Simulation summary

Crystal, Space group, Case, Theory, Remark, Result
ZrAu, P4/nmm, -, AM05, -, density of states within about 0.4 eV of the Fermi energy 0.554 states/eV per atom
Mg3Zn8Ga, Cm, "neutral B interstitial, 36-atom cell", r²SCAN, -, density of states within about 0.4 eV of the Fermi energy 0.261 states/eV per atom
ZrPd5Ag2, I4/mmm, "neutral Pd-on-Ag antisite, 32-atom cell", HSE12s, -, density of states within about 0.4 eV of the Fermi energy 0.253 states/eV per atom
La12InSn3, P4/mmm, -, r2SCAN+rVV10, -, density of states within about 0.4 eV of the Fermi energy 1.142 states/eV per atom
Y5PdAl4, P4/mmm, "V_Y^{0} (site 1 of 3), 40-atom cell", HSE, -, density of states within about 0.4 eV of the Fermi energy 0.429 states/eV per atom
CaC12, P6/mmm, -, rev-vdW-DF2, -, density of states within about 0.4 eV of the Fermi energy 0.185 states/eV per atom
Y8As4PSe3, R-3m, -, HSE12s, -, density of states within about 0.4 eV of the Fermi energy 0.258 states/eV per atom
tetragonal VIr, -, "Pb_Ir, 1 in 16", optB88-vdW, -, density of states within about 0.4 eV of the Fermi energy 0.947 states/eV per atom
La4AsTe7, P-4m2, "neutral As interstitial, 24-atom cell", r2SCAN+SOC, doubtful: the cell's symmetry or starting geometry may have kept it from a lower structure, density of states within about 0.4 eV of the Fermi energy 0.316 states/eV per atom
Ta7VC8, P-1, "Si_C (site 4 of 4), 1 in 16", HSE, -, density of states within about 0.4 eV of the Fermi energy 0.260 states/eV per atom
La9Co2Sn3, P-3m1, "V_La^{0} (14-fold site), 28-atom cell", r2SCAN+rVV10, -, density of states within about 0.4 eV of the Fermi energy 0.818 states/eV per atom
tetragonal MoGe2, -, "Ag_Ge, 1 in 18", GGA-PBEsol, -, density of states within about 0.4 eV of the Fermi energy 0.375 states/eV per atom
YNi4In, F-43m, -, r2SCAN+rVV10, -, density of states within about 0.4 eV of the Fermi energy 0.736 states/eV per atom
SnGe3, R3m, "Ge_Sn^{0} (site 1 of 2), 32-atom cell", r2SCAN+SOC, -, density of states within about 0.4 eV of the Fermi energy 0.055 states/eV per atom
TiMnIr2Co2Al2, P-4m2, "Co_Ti^{0}, 32-atom cell", r²SCAN, -, density of states within about 0.4 eV of the Fermi energy 0.259 states/eV per atom; near-EF spin polarization 41.82 %; cell spin magnetic moment 25 μB; maximum atom-resolved spin moment 3.516 μB
Hf2TaSe4Te2, P3m1, "P_Te (next to 3 Hf), 1 in 8", rev-vdW-DF2, -, density of states within about 0.4 eV of the Fermi energy 0.334 states/eV per atom
MgZr2Ti, P4/mmm, "H_i^{0}, 36-atom cell", DFT-LDA, -, density of states within about 0.4 eV of the Fermi energy 0.884 states/eV per atom
Ti2VGe2, P4/mbm, "Ge_V^{0}, 30-atom cell", r2SCAN+D3(BJ)-ATM+SOC, -, density of states within about 0.4 eV of the Fermi energy 0.543 states/eV per atom
Zr6NO2, Pnnm, "N_i^{0}, 36-atom cell", DFT-LDA, -, density of states within about 0.4 eV of the Fermi energy 0.570 states/eV per atom
TaPt6Ga, P4/mmm, "V_Ta^{0}, 32-atom cell", GGA-PBEsol, -, density of states within about 0.4 eV of the Fermi energy 0.517 states/eV per atom
Sc6As2S, C2/m, -, AM05, -, density of states within about 0.4 eV of the Fermi energy 0.961 states/eV per atom
Sc5CO5, C2/m, "Sc_i^{0}, 33-atom cell", r2SCAN+D3(BJ), -, density of states within about 0.4 eV of the Fermi energy 0.238 states/eV per atom
Ta2V3Co, R-3m, "Ti substituting for V, 1 in 12", rev-vdW-DF2, -, density of states within about 0.4 eV of the Fermi energy 1.082 states/eV per atom
K2NiF4-type Sr2RuO4, -, "Sc_Sr, 1 in 10", vdW-DF2, -, density of states within about 0.4 eV of the Fermi energy 0.495 states/eV per atom